Calculated properties

Formula	Space group	Functional	Volume [Å3/atom]
Bi2Sb2S3Te3	Cm	PET-OMAD-S (machine-learned potential)	28.8